DFT results

Pb₆SnSSe₆ (#8), neutral vacant Se site (site 2 of 6), 42-atom cell, from the pure elements by hybrid DFT (HSE06) (remark: doubtful: it includes the strain energy of another functional's geometry) -> formation energy 2.42 eV
Ta4CuGa (P4/mcc), Nb substituting for Ta, 1 in 16 by hybrid DFT (HSE06) -> density of states within about 0.4 eV of the Fermi level 0.568 states/eV per atom